DFT results

Crystal & Theory & Theoretical functional's gap in the α-NaFeO2-type form [eV] \\
\hline
chalcopyrite cadmium tin arsenide & the relaxation of a second structure type (r²SCAN) & 0.00 \\
chalcopyrite TlCuS$_{2}$ & the relaxation of a second structure type (r²SCAN) & 0.00 \\